Compound & Space group & Case & Method & Remark & Result & observed \\
\hline
BaCdBO3F & P-6 & - & r2SCAN & - & lowest optical phonon at the zone centre (negative if imaginary) 81.55 cm⁻¹; mean electronic relative permittivity 2.988; long-wavelength refractive index (mean over directions) 1.729; birefringence (extraordinary less ordinary index) -0.059 & - \\
Rb$_4$SSe & R$\bar{3}$m, No. 166 & - & PBEsol & - & density 3.156 g/cm³; mean distance to the nearest neighbour 3.346 Å; lattice constant a 5.523 Å; lattice constant c 27.06 Å; mean distance from the Rb site to its first shell of neighbours 3.591 Å & - \\
RhPt$_3$ & Pmmm, No. 47 & - & r2SCAN & without LO-TO splitting & top optical phonon 203 cm⁻¹ & - \\
YNbO$_4$ (yttrium niobate) & C2/m, No. 12 & - & MACE-MPA-0 (machine-learned potential) & without LO-TO splitting & top optical phonon 819 cm⁻¹ & YNbO4 (M fergusonite (monoclinic), C2/c): highest zone-centre phonon = 832 cm⁻¹ (Raman-active modes only, Raman spectroscopy) \\
BaMg$_2$Bi$_2$ & I4/mmm, No. 139 & - & r2SCAN & doubtful & lattice thermal conductivity along the c axis at 300 K 0.913 W/(m K) & - \\
Sr2NiCuSb2 & P-6m2 & - & HSE06 & - & elastic constant C33 77.45 GPa; elastic constant C44 29.51 GPa; Poisson's ratio (Hill average) 0.278; longitudinal speed of sound in a polycrystal 4.011 km/s; transverse speed of sound in a polycrystal 2.223 km/s; elastic Debye temperature 249.3 K & - \\
Y$_2$ZnAl & Amm2, No. 38 & - & PBEsol & - & density of states within about 0.2 eV of the Fermi level 1.064 states/eV per atom; mean Fermi velocity 2.387 10⁵ m/s; shear modulus (Hill average) 36.41 GPa; Young's modulus (Hill average) 91.50 GPa; Drude plasma energy (mean over directions) 2.962 eV; resistivity times mean free path, ρλ (mean over directions) 18.09 10⁻¹⁶ Ω m² & - \\
Zr$_6$Ga$_2$P & P$\bar{6}$2m, No. 189 & - & r2SCAN & - & density 6.614 g/cm³; mean distance to the nearest neighbour 2.798 Å; lattice constant a 7.461 Å; lattice constant c 3.738 Å; mean distance from the Ga site to its 9 nearest neighbours 2.912 Å & - \\
In$_2$Au$_3$Sb$_5$ & R3m, No. 160 & - & r2SCAN & - & volume 31 Å³ per atom & - \\
Nb$_8$Tl & Fmmm, No. 69 & - & r2SCAN & - & theoretical band gap 0.0 eV & - \\
Au2GeTe3 & Imm2 & - & r2SCAN & - & density of states within about 0.2 eV of the Fermi level 0.229 states/eV per atom & - \\
CaS$_3$ (calcium trisulfide) & Aea2, No. 41 & - & SevenNet-l3i5 (machine-learned potential) & doubtful: it relaxed to a cell whose proportions differ from the given one's by over 8% & energy of formation -1.0 eV per atom & - \\
Rb$_2$YScSe$_2$S$_2$ & P2/m, No. 10 & - & SevenNet-0 (machine-learned potential) & - & volume 28 Å³ per atom & - \\
TiSi2Se6 & P-31m & - & r2SCAN & - & energy of formation -0.5 eV per atom & - \\
GaNbO$_4$ (gallium niobate) & I$\bar{4}$, No. 82 & - & r2SCAN & - & shear modulus (Hill average) 15.24 GPa; Young's modulus (Hill average) 39.00 GPa; elastic constant C11 54.66 GPa; elastic constant C12 5.16 GPa; elastic constant C13 24.34 GPa & - \\
Ta$_2$WTi$_3$ & Amm2, No. 38 & - & EAM (force field) & without LO-TO splitting & top optical phonon 302 cm⁻¹ & - \\
ZrPtO$_4$ & I4$_1$md, No. 109 & same cell size and shape as TiPtO$_4$ & vdW-DF-C09 & - & theoretical smallest direct gap 1.352 eV & - \\
NbV2Pd3 & P4/mmm & - & r2SCAN & - & resistivity times mean free path, ρλ (along c) 8.162 10⁻¹⁶ Ω m² & - \\
InAl$_6$P$_4$Sb$_3$ & Cm, No. 8 & - & PET-OMat-S+D3(BJ) (machine-learned potential) & - & volume 24 Å³ per atom & - \\
InAlBP3 & P3m1 & - & LDA & - & shear modulus (Hill average) 46.18 GPa; Young's modulus (Hill average) 118.3 GPa; elastic constant C11 137.6 GPa; elastic constant C12 53.50 GPa; elastic constant C13 54.03 GPa & - \\
InAl3N4 & Amm2 & -0.8% uniaxial strain along [100] & PET-OMat-S (machine-learned potential) & - & energy relative to the unstrained cell 0.638 meV/atom; uniaxial stress, positive in tension -2.144 GPa & - \\
9R-barium metasilicate & - & biaxial ε$_∥$ = +2.4%, (11$\bar{2}$0) plane & PET-OMat-S (machine-learned potential) & - & volume 13 Å³ per atom & - \\
Hf2Pt2AlSb & I-42d & - & PBEsol & - & mean electron mass 0.73 electron masses & - \\
As$_4$Se$_3$Te$_3$ & Cm, No. 8 & biaxial ε$_∥$ = -3%, (100) plane & rVV10 & without LO-TO splitting & top optical phonon 223 cm⁻¹ & - \\